At the ωB97X-D3(BJ) level, gaseous Y(NH2NH)Cp2 shows a dipole moment of 2.26 D.
At the scalar-relativistic r²SCAN level, a pair of neutral Re and Tl atoms in vacuum (sign convention: + for a positive Tl end, state: lowest found) shows a dipole moment (0.45 Å apart) of 0.39 D, a dipole moment (0.5 Å apart) of -2.09 D, a dipole moment (0.6 Å apart) of -4.95 D, a dipole moment (0.7 Å apart) of -5.35 D, a dipole moment (0.8 Å apart) of -4.69 D and a dipole moment (0.9 Å apart) of -4.76 D.
According to ωB97X-D3(BJ), gaseous IrH(acac)2 (acac: acetylacetonate) has a dipole moment of 0.65 D.
At the ωB97X-D3(BJ) level, gaseous WOCl3F shows a dipole moment of 0.60 D.
According to ωB97X-D3(BJ), gaseous MoH(CH3)(CO)3 has a dipole moment of 2.91 D.
At the ωB97X-D3(BJ) level, gaseous GeH3SiHI2 shows a dipole moment of 1.19 D.
At the ωB97X-D3(BJ) level, gaseous Hf(OSiH2OSiH2OSiH2OSiH2(cyclo[CHCHCHCHCH]))Cl3 shows a dipole moment of 5.40 D.
According to ωB97X-D3(BJ), gaseous Mo(OH)4F2 has a dipole moment of 1.56 D.